DFT results

α-Ga2O3 (R-3c), interstitial Mn by DFT (r2SCAN) (remark: this charge state isn't settled) -> r_min(Mn–O), charge state q = +3 1.94 Å